First-principles data

## ordered Cs0.5Na0.5H (space group Cmcm)
r2SCAN meta-GGA results
net magnetic moment: 0.00 μB per atom

## Mn2N3Na (space group Cmc21)
r2SCAN meta-GGA results
net magnetic moment: 0.00 μB per atom

## AgFeMn2S4 (space group I-42m)
r2SCAN meta-GGA results
net magnetic moment: 0.62 μB per atom

## CdNi2O3 (space group P-3m1)
r2SCAN+U results
net magnetic moment: 0.00 μB per atom

## antifluorite Ca2Si
r2SCAN meta-GGA results
net magnetic moment: 0.00 μB per atom

## Cu2O4PdTl (space group I4/mmm)
HSE06+D3 results
net magnetic moment: 0.00 μB per atom

## CoPPd5 (space group P4/mmm)
r2SCAN meta-GGA results
net magnetic moment: 0.42 μB per atom

## Hg (space group Pm-3n)
GGA-PBE results
net magnetic moment: 0.00 μB per atom